Calculated properties

ZnCdS2 (space group P3m1)
functional: HSE06
calculated Eg: 2.28 eV

B1 ScP
functional: HSE06
calculated Eg: 0.00 eV
expt.: band gap = 1.1 eV (p to d gap)

Cs2CuAlBr6 (space group Fm-3m)
functional: HSE03
calculated Eg: 1.30 eV

HgGeBr5Cl, nanosheet
functional: HSE06@PBE
calculated Eg: 2.55 eV

SnHfO4 (space group Pmma), -4.5% biaxial strain in the (100) plane, other dimensions held
functional: PBEsol0
calculated Eg: 5.91 eV

ReMoSe3Te (space group P3m1), at 1.5 GPa
functional: LDA
calculated Eg: 0.00 eV

WTaGe4 (space group Cmmm)
functional: RPBE
calculated Eg: 0.00 eV

Cd2SeTe (space group P3m1)
functional: HSE06
calculated Eg: 1.15 eV